silver aluminum gallium oxide Ag2AlGaO4 [P2/m] by LAK -> computed band gap 1.76 eV
CsCl-type CsH(110) surface, 21.8-Å-thick slab by HSE06 -> computed band gap 2.69 eV [experimental value: CsH (Fm-3m): band gap = 4.4 eV (at zero pressure)]
Na4Ag4SeSTe2 [I4mm] by HSE06@PBE -> computed band gap 0.96 eV
PbSnSSe(11-20) surface [R3m], 8.5-Å-thick slab by r2SCAN+rVV10 -> computed band gap 1.19 eV